First-principles data

1. Ta2VFe(110) surface in P4/mmm, 4.3 Å thick layer: PBEsol+DMFT theoretical band-gap energy 0.0 eV
2. BaPdNiGa(11-20) surface in R3m, 8.6 Å thick layer: GGA-PBEsol work function Φ 3.1 eV
3. RuNi2Cu in R3m: HSE (remark: doubtful) net magnetic moment μ 0.8 Bohr magnetons per atom
4. Fr2RbSb(0001) surface in P63/mmc, 18.0 Å thick layer: GGA-PBEsol ionization potential 2.0 eV
5. TiNbMo6 in P4/mmm, neutral Mo-on-Nb antisite defect, 32-atom supercell, referenced to the pure elements: r²SCAN ΔE_f 0.1 eV
6. Pt2FeNi2Si2 in C2/m: HSE heat of formation -0.5 eV per atom
7. wurtzite-derived MgGeN2, W incorporated on the Mg sublattice, on 1 of 8 sublattice sites: r²SCAN total spin moment m_s of the cell 2 μB
8. Hg3ZnSe4 in I-42m: r²SCAN length of lattice vector a 6.056 Å, lattice parameter c 12.06 Å
9. wolframite-type ScNbO4(110) surface in P2/c, 11.0 Å thick layer: HSE12s (remark: doubtful: it includes the strain energy of another functional's geometry) surface energy σ 1.5 J/m^2
10. ZrRhAs in F-43m: HSE theoretical band-gap energy 1.8 eV
11. Hf2NbWC4 in C2/m, (010) surface, 4.7 Å film: HSE (remark: doubtful: it includes the strain energy of another functional's geometry) surface energy σ 3.5 J/m^2
12. FePb2C6N6 in P-3, ultrathin sheet, 1L: HISS theoretical direct band gap 5.322 eV
13. BaYPd2Ga2(11-20) surface in P-3m1, 6.8 Å thick layer: r²SCAN surface energy σ 1.0 J/m^2
14. Pb5SnS5Se in Pm, neutral S vacancy (site 3 of 5), 24-atom supercell, referenced to the pure elements: GGA-PBEsol ΔE_f 2.1 eV
15. Ti2MoNi in P4/mmm: GGA-PBEsol volume per atom 14 A^3/atom
16. Sc2SiSe in Cmcm, (001) surface, 7.4 Å film: GGA-PBEsol work function Φ 3.6 eV
17. Ga5Ge(100) surface in Cmmm, 11.7 Å thick layer: r²SCAN theoretical band-gap energy 0.0 eV
18. Ni31Si12 in P321, neutral Ni vacancy (site 8 of 8), 43-atom cell, Si-rich: AM05 (remark: doubtful: it includes the strain energy of another functional's geometry) ΔE_f 0.4 eV
19. LaAgIn5 in P4/mmm, neutral In vacancy (11-fold site), 28-atom cell, from the pure elements: MACE-MPA-0 (machine-learned potential) ΔE_f 0.8 eV
20. CaY3Ag4 in P4/mmm: r²SCAN length of lattice vector a 5.143 Å, lattice parameter c 7.256 Å
21. Sr2LaInTe4 in P2/m, neutral Te vacancy (next to 1 In, 2 La and 3 Sr), 32-atom supercell, referenced to the pure elements: r²SCAN ΔE_f 4.3 eV
22. Cu3AgIn4Te8 in R3m: r²SCAN density 5.923 g/cm^3, mean nearest-neighbor separation 2.666 Å, length of lattice vector a 8.900 Å, lattice parameter c 21.81 Å, mean Cu–neighbor distance (4 nearest neighbors) 2.607 Å, mean Ag–neighbor distance (4 nearest neighbors) 2.774 Å
23. Hf2SnS6 in P-31m, sheet, 3 layers: DFT-LDA electron affinity χ 6.1 eV
24. Hf4ZrS4Se6, Sb incorporated on the Se sublattice (site 4 of 6) in a sheet, x_Sb = 16.7%: vdW-DF-cx work function Φ 5.6 eV